First-principles data

compound & space group & method & calculated band-gap energy [eV] \\
\hline
CsGaS2-mC16 & C2/c & DFT-HSE06 & 4.3 \\
Ge1 O8 Ti3 & Cmmm & r2SCAN+rVV10 & 1.9 \\
Cu1 Sb3 Zr5 & P6_3/mcm & r2SCAN+rVV10 & 0.0 \\
Fe1 O6 Sr1 Te1 & C2 & DFT-HSE06 & 2.0 \\